DFT results

Q: What does r2SCAN+rVV10 give for Au2Bi8Rh in C2/m?
A: The Rh 4d electron count per atom (filled states) is 8.5, the centroid of the occupied Rh 4d PDOS (EF = 0) is -2.47 eV, the Au 5d electron count per atom (filled states) is 9.7, the centroid of the occupied Au 5d PDOS (EF = 0) is -4.63 eV, the Bi 6s electron count per atom (filled states) is 1.9 and the centroid of the occupied Bi 6s PDOS (EF = 0) is -10.95 eV.

Task: estimate the r2SCAN+rVV10 result for Ag3SbTe3 in R-3.
Answer: Ag 4d electron count per atom (filled states) 9.9, occupied Ag 4d band centre relative to the VBM -4.41 eV, Sb 5s electron count per atom (filled states) 1.9, occupied Sb 5s band centre relative to the VBM -8.96 eV, Sb 5p electron count per atom (filled states) 2.7 and Te 5s electron count per atom (filled states) 1.9

Task: estimate the r²SCAN result for Cu2PdSe4 in Imma.
Answer: Cu 3d electron count per atom (filled states) 9.6, centroid of the occupied Cu 3d PDOS (EF = 0) -2.92 eV, Pd 4d electron count per atom (filled states) 8.7, centroid of the occupied Pd 4d PDOS (EF = 0) -4.01 eV, Se 4p electron count per atom (filled states) 4.5 and centroid of the occupied Se 4p PDOS (EF = 0) -3.40 eV

Q: What does r²SCAN give for La3Ir2In3 in C2/m?
A: The La 5d electron count per atom (filled states) is 2.1, the centroid of the occupied La 5d PDOS (EF = 0) is -2.43 eV, the La 4f electron count per atom (filled states) is 0.2, the centroid of the occupied La 4f PDOS (EF = 0) is -1.78 eV, the Ir 5d electron count per atom (filled states) is 8.0 and the centroid of the occupied Ir 5d PDOS (EF = 0) is -2.68 eV.